{"compound": "Zr3Y2O9", "space_group": "#1", "method": "HSE", "atomic volume [Å³/atom]": 12}
{"compound": "ThRh3Ga2", "space_group": "P6/mmm", "method": "r2SCAN+rVV10", "majority-minus-minority spin polarisation of the current [%]": 0.0, "√⟨v_F²⟩ [10⁵ m/s]": 7.33, "smallest principal plasma frequency [eV]": 3.04, "resistivity–MFP product [10⁻¹⁶ Ω m²]": 16.9, "ρ0λ along the optimal transport axis [10⁻¹⁶ Ω m²]": 8.1, "resistivity × electron MFP, worst axis [10⁻¹⁶ Ω m²]": 36.6}